According to PBE0-D3(BJ)//ωB97X-D3(BJ), the gas-phase dissociative electron attachment e⁻ + SiHClBr → SiClBr + H⁻ (remark: not checked against measurements) has a thermochemical threshold E$_{th}$(0 K) of 1.49 eV.
According to r²SCAN+rVV10 on rev-vdW-DF2 geometries, an ordered monolayer of the carboxylic acid C5H10O2 (R-COOH → RCOO* + ½ H2, R = butyl) on pristine Ru(0001) (molecular coverage 5.29 nm⁻², 1 per periodic cell) (remark: not checked against measurements) has an energy change per molecule on reaction of the gas with the uncoated surface (negative if energy is released) of -1.74 eV and a bare-surface work function Φ$_0$ of 5.17 eV.
According to DFT (r2SCAN), Hf$_\text{Nb}$ in ferroelectric NbLiO$_3$ has a no. of unpaired electrons for defect charge +3 of 0.0, a no. of unpaired electrons for defect charge 0 of 1 and a no. of unpaired electrons for defect charge -1 of 0.0.
At the PBEsol ΔSCF on r²SCAN+rVV10 geometries level, an N atom (bonded to 3 Si, and to Si of the surface) of intact adsorbed trisilylamine on bare Si(100) in the p(2×2) buckled-dimer reconstruction (coverage 0.85 × 10¹⁴ cm⁻²) (remark: not checked against measurements; at best metastable, as a reacted form is lower) shows a XPS chemical shift of N 1s vs. N bonded to 3 Si in SiH$_3$(NSi$_2$H$_6$)(g) of 0.16 eV.
At the r²SCAN+rVV10 level, Er-substituted m-phase HfO$_2$ (P21/c) with an Er cation fraction of 12.5% and a compensating O-vacancy fraction of 3.12% (unstressed, disorder represented by a single Hf$_{28}$Er$_4$O$_{62}$ quasirandom cell) (remark: not checked against measurements) shows a Hill average of the bulk modulus, K$_H$ of 192 GPa and a polycrystalline shear modulus in the Hill approximation of 94 GPa.
According to r²SCAN+rVV10, a free-standing (211) film of 5 cation layers cut from antipolar orthorhombic (Pbca) ZrO2 (indexed on a 10.1 × 5.3 × 5.1 Å cell, in-plane lattice relaxed, with areas as cut, bare) (remark: not checked against measurements) has a surface formation energy (mean of both faces) of 1.4 J/m^2, an energy measured from that of the bulk P21/c monoclinic structure of 430.2 meV per cation, a relative energy of the parent bulk polymorph, referenced to bulk monoclinic P21/c of 21.0 meV per cation and an absolute vacuum-level difference between the two surfaces of 0.00 eV.
At the PBEsol on HSE06 geometries level, the mean line of the regular Si atoms inside the amorphous SiO2 in a stack of SiO$_2$/Si(001) (model 3) (remark: one small model of the interface; the frozen core made Si's shifts 12% too large in test molecules) shows a std. dev. over atoms of the initial-state Si 2p BE shift of 0.23 eV.
According to DFT (r2SCAN), Ca$_\text{C}$ in 4H-SiC (4H polytype, hexagonal (h) C site, charge -1, 1 unpaired electron, Ca relaxed off the site) (remark: rough, as an atom is too loosely held to be harmonic; its structure depends on the supercell's size) has a Ca–C stretching force constant for the nearest C among the neighbors of Ca and of its initial site of 4.1 eV/Å², a longitudinal force constant between Ca and each of the 2 nearest Si atoms neighboring it or its starting site of 9.4 eV/Å², a Ca–C bond-stretching force constant k (2nd closest C among the neighbours of Ca and of its original site) of 2.6 eV/Å², a stretching constant k(Ca–Si) for the 3rd nearest Si among atoms neighboring Ca or its starting site of 9.1 eV/Å² and a Ca–Si stretching force constant for the 4th nearest Si among the neighbors of Ca and of its initial site of 7.3 eV/Å².
According to DFT-PBEsol, wz-AlN with a cation-site Sc concentration of 41.7% (film orientation (0001), -1% biaxial strain, Al$_{28}$Sc$_{20}$N$_{48}$ simulation cell, one quasi-random structure) (remark: not checked against measurements) has a cell parameter a of 3.285 Å and a c lattice parameter of 5.018 Å.
According to DFT (r2SCAN), a Zn atom (with a share of the trapped electrons; neighbours O at 1.94, 2.11 and 2.11 Å; nearest metal In at 2.57 Å; 3.01 Å from the defect) at interstitial H (charge -1; as a hydroxyl; nearest metals Ga at 2.4 Å, Zn at 2.5 Å, Ga at 2.7 Å, In at 2.9 Å and Zn at 3.0 Å) in amorphous InGaZnO4 of low density (5.53 g/cm³) (remark: not checked against measurements; a learned potential made the glass; metals trap two of the electrons, and in HSE06 such forms are almost never as stable as charge +1; includes a lasting rearrangement of the glass; without the cell's charged background, about 0.2 eV higher per unit of positive charge; with the core hole its sign may differ) has an initial-state ΔBE(Zn 1s) vs. the Zn mean in the defect-free film of 0.50 eV and an initial-state ΔBE(Zn 1s) vs. the same atom without the defect of 0.29 eV.
According to rev-vdW-DF2, the elementary step *SiBrI$_2$ → *SiI$_2$ + *Br on the Si/Ti-terminated (131) facet of TiSi$_2$ (C54 structure, a < b < c) has a Br-Si separation at the saddle point for the dissociating bond of 2.88 Å, a magnitude of the TS imaginary frequency with the slab atoms held fixed of 66 cm^-1, a transition-state net Bader charge of the adsorbate of -0.84 e and a ZPVE correction to the forward barrier height of -0.01 eV.
According to ωB97M-V//r²SCAN+rVV10, adsorbed AlCl3 on rutile TiO2(110) after chlorination to 2.6 terminal plus 2.6 bridging Cl per nm² (molecular adsorption, coverage 0.87 nm⁻²) (remark: not checked against measurements; depends on the slab's thickness) has an adsorption energy E$_{ads}$, with ½ E(Al$_2$Cl$_6$) as the adsorbate reference of -1.09 eV.
According to DD-PBE0, interstitial H in amorphous In-Ga-Zn oxide (In:Ga:Zn = 1:2:1) (remark: a learned potential made the glass; not checked against measurements; in r2SCAN it would probably ionise first at some sites) has a standard deviation over sites of the lowest single-hop migration barrier for H moving between metal atoms, charge state -1 of 0.45 eV.
According to r²SCAN+rVV10, tetragonal (P42/nmc) Hf0.5Zr0.5O2 with Al on 12.5% of the cation sites and compensating vacancies on 3.12% of the O sites (stress-free, one quasi-random Hf14Zr14Al4O62 cell) (remark: not checked against measurements; the tetragonal cell is distorted, and is tetragonal only on average) has an average high-frequency dielectric constant ε$_∞$ of 4.69.
According to ωB97X-D3(BJ), the reactant complex of the gas-phase ligand exchange Al(CH3)2Cl + AlH(CH3)2 → AlH(CH3)Cl + Al(CH3)3 (singlet) has a S − S(separated reactants) at 298 K and 1 bar of -189.4 J/(mol K), a r(Al–Al) for the extra bond between the two reactant fragments of 2.81 Å, a Mayer bond index of the additional Al–Al bond between the reactant fragments of 0.17, a r_Cl–Al (extra reactant–reactant bond) of 2.30 Å, a bond order (Mayer) of the additional Cl···Al bonding interaction between the reactants of 0.61 and a net Hirshfeld charge on the first reactant moiety of 0.01 e.
According to rev-vdW-DF2//r²SCAN+rVV10, tetrakis(tert-butoxo)hafnium adsorbed on a full inhibitor layer of 3-hexyne (bound by hexyne → C6H9* + ½ H2; 2.7 per nm²), less one molecule per cell, on bare Cu(111) (1.48 nm² cell) (remark: not checked against measurements) has an energy change on adsorption of the intact molecule (negative if bound) of -0.87 eV.
At the DFT-PBEsol level, Mg$_\text{i}$ in cubic Y$_2$O$_3$ (No. 206) (lowest-energy state along the hop path) (remark: a rival form or path lies close; not checked against measurements) shows a relaxation volume at charge +2, Fermi level at the top of the valence band of 10.5 Å³ and a ΔV$_{rel}$ (q = +2, E$_F$ = E$_C$) of 18.7 Å³.
According to scalar-relativistic Hartree-Fock, a free pair of neutral gallium and arsenic atoms (lowest-energy electronic solution found, vs. two non-interacting atoms) (remark: not checked against measurements) has an interaction potential at an internuclear distance of 0.25 Å of 10401.2 eV, an interaction potential at an internuclear distance of 0.3 Å of 6853.2 eV, an interaction potential at an internuclear distance of 0.35 Å of 4514.1 eV, an interaction potential at an internuclear distance of 0.4 Å of 3101.0 eV, an interaction potential at an internuclear distance of 0.45 Å of 2225.1 eV and an interaction potential at an internuclear distance of 0.5 Å of 1630.0 eV.
According to DFT (r2SCAN), v$_\text{Ge}$ in diamond-cubic Ge (No. 227) (minimum-energy configuration at every charge state) (remark: the spin is unsure) has a relaxation volume in charge state 0 of -19.7 Å³, a biaxial strain coefficient of the defect formation energy ((001) plane, tensile positive), lowest value over all orientations, charge state 0 of 41 meV/%, an upper bound over defect orientations of the formation energy change per unit tensile biaxial strain in the (001) plane, defect charge 0 of 263 meV/%, a rate of change of the formation energy with uniaxial-stress tensile strain along [110], q = 0, lowest value over orientations of 20 meV/% and a dE_f/dε for uniaxial stress ∥ [110] (ε > 0 in tension, q = 0, max. over orientations) of 129 meV/%.
According to r²SCAN with HSE06 band edges, W$_\text{Al}$ in Al$_7$InN$_8$ (No. 8) (chemically ordered alloy, 4b site, 4 N neighbors, mean bond length 1.90 Å) (remark: spin-orbit coupling matters here, and is left out; less sure for a partly filled d or f shell; a charge may not be stable; the host's gap may be too narrow) has a (0/-) acceptor level above the valence band of 4.46 eV and a (0/-) acceptor level below the conduction band of 0.07 eV.
At the DD-PBE0 on HSE06 geometries level, the (v$_\text{O}$–v$_\text{O}$) defect complex in baddeleyite-type HfO$_2$ (charge +1, spin 1/2, on the O site with 4 Hf at a mean 2.20 Å and the O site with 3 Hf at a mean 2.08 Å, about C1 symmetry, nucleus: Hf with 6 O at 2.03 to 2.23 Å, 5.19 Å from the atom with the most spin) shows a Voronoi spin population of the atom of 0.032 electrons.
At the ωB97M-V/SMD//B3LYP-D4 level, the first transition state in the aqueous cleavage of the Ge-Ge bond of GeH2F-GeH3 (a cluster model of germanium) by HF (3 further explicit waters, etchant at 1 mol/L, associative path; at this point: Ge-F forms and 2 H transfers) shows a WBI(Ge–Ge_leaving) of 0.97, an intrinsic atomic orbital partial charge on the central germanium atom of 0.74 e, a leaving Ge atom charge (IAO) of 0.25 e and a WBI of the forming Ge–F bond of 0.31.
According to PBE0-D3(BJ) on r²SCAN+rVV10 geometries, the reaction Si-CH3 + NH3 → Si-NH2 + CH4 of one molecule with one Si-CH3 bond in amorphous SiCN:H dielectric whose H atomic fraction is 39% (represented by Si$_{36}$N$_{22}$C$_{28}$H$_{54}$) (at a typical Si–C linkage of 1.87 Å, target Si bonded to 2 N and 2 C, leaving C to 3 H and 1 Si, with Si–C–X angles of 107°, 111° and 115°) (remark: the glass is a bond-switching model) has a calculated E$_g$(Γ) before the molecule arrives of 5.41 eV, a calculated zone-centre energy gap of the cell before the neighbouring molecule reacts of 5.41 eV, a calculated E$_g$ (Γ point, TS) of 4.40 eV and a calculated Γ–Γ gap of the periodic cell in the product configuration of 5.39 eV.
According to optB88-vdW on rev-vdW-DF2 geometries, an ordered monolayer of the amine C6H7N (R-NH2 → RNH2*, R = phenyl) on clean Cu$_2$O(111) surface (molecular coverage 3.23 nm⁻², 1 per periodic cell) (remark: not checked against measurements; a non-stoichiometric surface may be more stable; includes a rearrangement of the surface) has an energy change per molecule on reaction of the gas with the uncoated surface (negative if energy is released) of -1.92 eV.
At the DFT (r2SCAN) level, an In atom (with a share of the trapped electrons; neighbours O at 2.18, 2.19, 2.22, 2.25 and 2.32 Å; nearest metal In at 2.86 Å; 4.14 Å from the defect) at interstitial H (charge -1; as a hydroxyl; nearest metals Ga at 2.3 Å, In at 2.4 Å, In at 2.4 Å, Zn at 2.5 Å and Ga at 2.5 Å) in amorphous In-Ga-Zn oxide (In:Ga:Zn = 2:2:1) (remark: a learned potential made the glass; it may ionize in a larger cell; metals trap two of the electrons, and in HSE06 such forms are almost never as stable as charge +1) shows an increase in s-electron count within the atomic sphere relative to the same atom without the defect of 0.09.
At the DFT-PBEsol level, the band of the O-H stretch of weakly hydrogen-bonded OH bonded to Si (2 modes per cell) at the reacting site before the step O-H* + O-HfCl3* → (O)2HfCl2* + HCl (earlier: HfCl4 binds at O-H and loses Cl as HCl) on amorphous SiO2 with 4.1 OH per nm² (1.5 nm² cell) (remark: one small patch, and a learned potential made the glass) shows an average length of the bonds undergoing the stretching vibration of 0.981 Å.
At the optB88-vdW//rev-vdW-DF2 level, the reaction AlCpCl2* → AlCl2* + (Cp)* on Al-terminated RuAl(100) (remark: this method puts whole depositions too far uphill) shows a reaction energy E$_{rxn}$, non-interacting separate adsorbates of 0.46 eV.
At the DFT (r2SCAN) level, Sb-doped 4H-SiC (P6₃mc, 3.0×10²¹ cm⁻³, 6.25% of C sites substituted) (periodic array of neutral dopants, site beside 4 Si (hexagonal), at the undoped r2SCAN lattice, site symmetry 3m) (remark: not checked against measurements; another form is close in energy, and other methods may prefer it) shows an average linear lattice expansion if the cell were free to relax of 2.415 %, a lattice strain parallel to c on releasing the cell constraint of 2.688 %, a linear strain transverse to c on releasing the cell constraint of 2.278 %, a solute lattice expansion coefficient (linear strain per solute number density) of 7.98 Å³ and a calculated lattice-strain contribution to the doping-induced band gap change of -0.016 eV.
At the optB86b-vdW level, a stack of 5 WS$_2$ monolayers arranged as AbA BaB AcA CbC BcB (stacking sequence read from the bottom up, capital letters denote anions) (remark: not checked against measurements) shows a lattice const. (fixed to the 1L value) of 3.168 Å, an areal binding energy per interlayer interface of 25.26 meV/Å², an electrostatic potential offset between vacuum plateaus (top minus bottom) of -115.3 mV and a 2D polarization P$_z$ (+z upward, normal to the layers) of -1.021 pC/m.
At the ωB97X-D3(BJ) level, gaseous NbF5(OH2)⁻ (doublet, anion of: aquapentafluoroniobium) shows a largest F–Nb–O bond angle of 165 deg.
According to r²SCAN + T-matrix and Boltzmann transport, W on B's site in cubic BAs (F-43m) (charge -1, W relaxed off the site, like an interstitial beside a vacancy, no free-carrier scattering) (remark: this method missed its lab check on dopants that give free carriers; rough, as it's largely extrapolated to long waves; rough, as its electronic state depends on the k-points) has a κ$_{ph}$ (T = 300 K, n$_{def}$ = 1 × 10²¹ cm⁻³) of 21.2 W/(m K).
According to PBE0-D3(BJ) on r²SCAN+rVV10 geometries, the reaction Si-C + HF → Si-F + H-C of one molecule with one Si-C bond in amorphous SiCN:H dielectric whose H atomic fraction is 21% (represented by Si$_{46}$N$_{32}$C$_{26}$H$_{28}$) (single typical site, bond length 1.88 Å, first shell of target Si: 4 C, of leaving C: 1 H and 3 Si, angles to the bond at C: 92°, 113°, 137°) (remark: not checked against measurements; the glass is a bond-switching model; this glass's gap and easiest reactions may be those of defects) has an energy of the molecular precursor state relative to the gas-phase molecule plus the empty glass of -0.04 eV.